First-principles data

compound, symmetry, system, theory, remark, result
bare (100) face of TiN, -, "surface Ti atom (bonded to 5 N, and to F of the adsorbate; 0.1 Å above the adsorbate-free surface's top heavy atom) beside reacted HF (split into F (on Ti) and H (on Ti)), coverage 0.86 per nm²", r²SCAN on r²SCAN+rVV10 geometries, other products may be lower, "Bader charge of Ti (ground state) 2.05 e; Bader charge of Ti (with the core hole, counting its charge) 1.68 e"
bare C54-TiSi2(001), -, "surface Ti atom (bonded to H and 8 Si; level with the adsorbate-free surface's top heavy atom) beside reacted Ta(NtBu)(NEt2)3 (split into C12H29N3Ta (on Si and Ti) and C4H10N (on Si and Ti)), coverage 0.64 per nm²", r²SCAN on r²SCAN+rVV10 geometries, "the thin slab distorts; the surface is metastable, as it has a lower form; other products may be lower", "Bader charge of Ti (ground state) 1.25 e; Bader charge of Ti (with the core hole, counting its charge) 0.84 e"
anatase titanium dioxide, No. 141, "nitrogen-nitrogen pair (N_O–N_O), charge +2, atom: Ti with 4 O at 1.87 to 1.91 Å and 2 N at 1.99 to 2.14 Å, 2.0 Å from the defect", DFT-r2SCAN, -, Bader charge of Ti (ground state) 2.20 e; change in the Bader charge of Ti (from the perfect crystal) -0.13 e
m-HfO2(010) with TiN(001) top and bottom electrodes, -, Ti atom (bonded to 5 N at 1.97 to 2.15 Å; in the electrode's outer plane) in a stack, DFT-r2SCAN, "one small model of the interface; the stack has a lower, rebuilt form", Bader charge of Ti (ground state) 1.81 e